Simulation summary

Task: estimate the rev-vdW-DF2 result for a freestanding sheet of ordered W0.5Mo0.5Te2 [C2/m, No. 12] (1 layer).
Answer: electron affinity 3.89 eV

Q: What does HSE give for ordered Al0.75Ga0.25As [P-43m, No. 215]?
A: The calculated band gap Eg is 1.80 eV.
Experimentally, Al0.75Ga0.25As (alloy, F-43m) has a band gap of 2.0 eV (300 K, indirect, Schottky barrier photoresponse).